Calculated properties

gaseous GeCl(NMe2)2 (name: chlorobis(dimethylamido)germanium) was studied in G0W0@ωB97X-D3(BJ)//ωB97X-D3(BJ) (remark: not checked against measurements), where its binding energy of occupied level 19, counted from the highest, with levels of like energy grouped equals 20.2 eV, its binding energy of occupied level 20, counted from the highest, with levels of like energy grouped equals 20.8 eV, its binding energy of occupied level 21, counted from the highest, with levels of like energy grouped equals 23.0 eV, its binding energy of occupied level 22, counted from the highest, with levels of like energy grouped equals 24.2 eV, its binding energy of occupied level 23, counted from the highest, with levels of like energy grouped equals 27.6 eV and its binding energy of occupied level 24, counted from the highest, with levels of like energy grouped equals 28.1 eV.
Within G0W0@ωB97X-D3(BJ)//ωB97X-D3(BJ), gaseous W(CO)4(thf) (name: tetracarbonyl(tetrahydrofuran)tungsten) (remark: not checked against measurements) is found to have a binding energy of occupied level 19, counted from the highest, with levels of like energy grouped of 18.0 eV, a binding energy of occupied level 20, counted from the highest, with levels of like energy grouped of 18.5 eV, a binding energy of occupied level 21, counted from the highest, with levels of like energy grouped of 18.5 eV, a binding energy of occupied level 22, counted from the highest, with levels of like energy grouped of 21.2 eV, a binding energy of occupied level 23, counted from the highest, with levels of like energy grouped of 21.3 eV and a binding energy of occupied level 24, counted from the highest, with levels of like energy grouped of 25.3 eV.
gaseous Ge(OH)(dmamp) (name: (1-dimethylamino-2-methyl-2-propoxo)(hydroxo)germanium) was studied in G0W0@ωB97X-D3(BJ)//ωB97X-D3(BJ), where its binding energy of occupied level 19, counted from the highest, with levels of like energy grouped equals 18.3 eV.
gaseous n-C3F7OCF=CF2 (name: perfluoro(propyl vinyl ether)) was studied in G0W0@ωB97X-D3(BJ)//ωB97X-D3(BJ) (remark: not checked against measurements), where its binding energy of occupied level 19, counted from the highest, with levels of like energy grouped equals 24.8 eV, its binding energy of occupied level 20, counted from the highest, with levels of like energy grouped equals 26.3 eV, its binding energy of occupied level 21, counted from the highest, with levels of like energy grouped equals 27.3 eV, its binding energy of occupied level 22, counted from the highest, with levels of like energy grouped equals 35.0 eV, its binding energy of occupied level 23, counted from the highest, with levels of like energy grouped equals 39.3 eV and its binding energy of occupied level 25, counted from the highest, with levels of like energy grouped equals 40.9 eV.
Within G0W0@ωB97X-D3(BJ)//ωB97X-D3(BJ), gaseous Co(SiCl3)(CO)3 (name: tricarbonyl(trichlorosilyl)cobalt) (remark: not checked against measurements) is found to have a binding energy of occupied level 19, counted from the highest, with levels of like energy grouped of 19.8 eV, a binding energy of occupied level 20, counted from the highest, with levels of like energy grouped of 25.5 eV, a binding energy of occupied level 21, counted from the highest, with levels of like energy grouped of 26.4 eV, a binding energy of occupied level 22, counted from the highest, with levels of like energy grouped of 35.0 eV and a binding energy of occupied level 23, counted from the highest, with levels of like energy grouped of 35.7 eV.
Within G0W0@ωB97X-D3(BJ)//ωB97X-D3(BJ), gaseous AlCl2(NMe3) (name: dichloro(trimethylamine)aluminium) (remark: not checked against measurements) is found to have a binding energy of occupied level 19, counted from the highest, with levels of like energy grouped of 30.3 eV.